DFT results

Compound  Symmetry  Method  Remark  Energy of mixing from Fr3Ag3Sb2 and Fr3Cu3Sb2 in the R-3m structure [meV/atom]
monoclinic Fr₃CuAg₂Sb₂  #12  AM05  doubtful: it includes the strain energy of another functional's geometry  -0.144